Bi2FeO(SeO3)2Cl3 (P21/m) was studied in r²SCAN+U+rVV10, where its constant-volume specific heat capacity at 298 K equals 0.363 J g⁻¹ K⁻¹.
Within r²SCAN+rVV10, SiAs4Se8 (F-43m) is found to have a constant-volume specific heat capacity at 298 K of 0.320 J g⁻¹ K⁻¹.
Within r2SCAN meta-GGA, RbBe2PH2 (Cmcm) is found to have a constant-volume specific heat capacity at 298 K of 0.641 J g⁻¹ K⁻¹.
Within r2SCAN meta-GGA, Sr6Sc2Al4O15 (C2) is found to have a constant-volume specific heat capacity at 298 K of 0.537 J g⁻¹ K⁻¹.